At the DFT-HSE06 level, a normal Si-Si linkage near the interface of Si-lattice-matched strained Si₀.₇₅Ge₀.₂₅(001) with SiO₂ (distance into Si₀.₇₅Ge₀.₂₅ from interface 1: 1.6 Å, first coordination shell of 1 O and 3 Si) (remark: one site in one model; one charge is only metastable; this method missed its lab check; includes rebonding) shows an optical (vertical) defect level for charge +1 → 0, referenced to the valence band edge of Si₀.₇₅Ge₀.₂₅ of 0.38 eV, a Franck-Condon relaxation energy in charge state 0 after the vertical transition from +1 of 1.50 eV and a mass-weighted atomic displacement on charge capture or emission, ΔQ (+1/0) of 10.7 amu^½ Å. According to DFT-HSE06, a Si vacancy close to the interface of a Si₀.₇₅Ge₀.₂₅ epilayer pseudomorphically strained to Si(001) (4.8 Å from interface 1 on the Si₀.₇₅Ge₀.₂₅ side, site with 4 Si neighbors) (remark: one site in one model; a nearby site is lower; a lower state of another sort isn't counted; includes a wider rearrangement of the stack; this method missed its lab check; includes rebonding) has an optical (vertical) defect level for charge -1 → -2, referenced to the valence band edge of Si₀.₇₅Ge₀.₂₅ of 0.98 eV, a Franck-Condon relaxation energy in charge state -2 after the vertical transition from -1 of 0.32 eV, an optical (vertical) defect level for charge -2 → -1, referenced to the valence band edge of Si₀.₇₅Ge₀.₂₅ of 0.45 eV, a Franck-Condon relaxation energy in charge state -1 after the vertical transition from -2 of 0.21 eV and a mass-weighted atomic displacement on charge capture or emission, ΔQ (-1/-2) of 7.6 amu^½ Å.